At the r²SCAN+rVV10 level, triclinic C18H16Cl2N4O2S2 (P-1, #2) shows a hole effective mass (harmonic mean over directions) of 7.390 m0.